Calculated properties

Formula; Symmetry; Case; Functional; Substitution energy [eV]
Sc₄InAlN₆; P3m1, trigonal; P_N (site 1 of 6), on 1 of 24 sublattice sites; r2SCAN+rVV10; 4.1